DFT results

According to r2SCAN+U, YVW2O8 (P2/c) has a shear modulus μ of 66 GPa and an elastic modulus (E) of 175 GPa. At the r2SCAN+rVV10 level, zircon-type CaCrO4 shows an enthalpy of formation of -2.6 eV/atom. Experiment gives CaCrO4 (I41/amd) a formation enthalpy of -1379 kJ/mol (tetragonal). At the r2SCAN+rVV10 level, Heusler MgNi2Sb shows a density of 7.75 g cm⁻³, an E_compound − E_competing phases of 116 meV atom⁻¹, an E_coh per atom of 3.82 eV/atom and a N(EF) of 0.38 per eV per atom. At the r2SCAN level, BaPd2Zn2 (Fddd) shows an enthalpy of formation of -0.6 eV/atom. At the r2SCAN level, Cu3Nb2O8 (P-1) shows an enthalpy of formation of -1.9 eV/atom. According to r2SCAN, Pd5Cd3 (Cmmm) has an enthalpy of formation of -0.4 eV/atom. According to r2SCAN+U, Ga7Ti8VF48 (P-1) has a shear modulus μ of 32 GPa and an elastic modulus (E) of 70 GPa. At the r2SCAN level, ordered ScSe0.5S0.5 (R3m) shows a shear modulus μ of 62 GPa and an elastic modulus (E) of 154 GPa. According to r2SCAN, MnFe5Al6 (Cmmm) (no spin) has a density of 5.93 g cm⁻³, an E_coh per atom of 4.03 eV/atom and a N(EF) of 1.405 per eV per atom. At the r2SCAN level, the (131) surface of TiAlSi (Cmcm) shows a vacuum work function of 4.2 eV. According to r2SCAN+rVV10, Mo3N2 (Fddd) has a calculated Eg of 0.0 eV. At the r2SCAN level, Ba3LaIn4 (P4/mmm) shows a cell volume per atom of 37 Å³/atom.